DFT results

crystal & symmetry & case & functional & remark & result \\
\hline
rhombohedral Y$_3$AsO$_6$ & R$\bar{3}$ & - & DFT-PBEsol & - & atomic volume 14.1 Å3/atom \\
triclinic C$_{16}$H$_{11}$N$_3$ & P$\bar{1}$ & pressure: 2 GPa & HLE16 & doubtful & electron effective mass 9.32 m_e \\
orthorhombic HgCd$_2$SSe$_2$ & Imm2 & - & HISS+SOC & - & calculated direct band gap 1.355 eV; harmonic average of the effective mass of holes over crystal directions 0.254 m_e \\
rhombohedral Y$_3$P$_2$ & R$\bar{3}$m & - & hybrid DFT (HSE06) & - & average DOS within approximately ±0.2 eV of the Fermi level 0.580 states/eV per atom \\
chalcopyrite MgGeAs$_2$ & - & - & DFT (r2SCAN) & - & calculated VBM–CBM gap 1.19 eV \\
orthorhombic Sc$_2$CoAs & Amm2 & -1.2% (010) biaxial strain & DFT-PBEsol & - & atomic volume 16.7 Å3/atom \\
rhombohedral ordered Cs$_{0.25}$Rb$_{0.75}$GdO$_2$ & R$\bar{3}$m & - & hybrid DFT (HSE06) & - & total magnetic moment per atom 1.75 μB/atom \\
Mg2Zn3S2Te3 & R3m & -1% uniaxial strain along [1-100] & hybrid DFT (HSE06) & - & calculated VBM–CBM gap 1.58 eV \\
Pt2CoPdNi4Si4 & Amm2 & - & DFT (r2SCAN) & - & atomic volume 12.2 Å3/atom \\
tetragonal ordered Fe$_3$Ga$_{0.5}$In$_{0.5}$ & P4/mmm & - & DFT (r2SCAN) & - & average DOS within approximately ±0.2 eV of the Fermi level 0.516 states/eV per atom; degree of spin polarisation around E$_F$ -33.60 %; Hill shear modulus 49.46 GPa; Young's modulus (Voigt–Reuss–Hill average) 132.8 GPa; C$_{11}$ 156.5 GPa; C$_{12}$ 132.3 GPa \\
InAlWO6 & P-31c, trigonal & (11-20)-plane biaxial strain: +2.4% & DFT (r2SCAN) & - & lattice constant a 5.061 Å; c lattice constant 9.414 Å; ρ$_{calc}$ 6.849 g/cm³; mean nearest-neighbour (NN) spacing 1.936 Å; shortest O nearest-neighbour distance 1.888 Å; largest O–ligand distance in the first coordination shell 1.940 Å \\
tetragonal Sr$_5$Ag & P4/mmm & - & hybrid DFT (HSE06) & - & lowest zone-center optical phonon frequency (negative if imaginary) 33.36 cm-1 \\
triclinic C$_{16}$H$_{24}$B$_2$P$_2$ & P$\bar{1}$ & - & mBEEF & - & electron effective mass 2.24 m_e \\
monoclinic LaY$_3$Co$_2$In$_2$ & Cm & - & DFT-PBEsol & - & average DOS within approximately ±0.2 eV of the Fermi level 0.756 states/eV per atom \\
orthorhombic CuSbTe$_2$ & Cmmm & - & DFT-PBEsol & - & average DOS within approximately ±0.2 eV of the Fermi level 0.486 states/eV per atom \\
rhombohedral Pt$_2$Au$_3$ & R$\bar{3}$m & pressure: 2 GPa & WC & - & average DOS within approximately ±0.2 eV of the Fermi level 0.461 states/eV per atom \\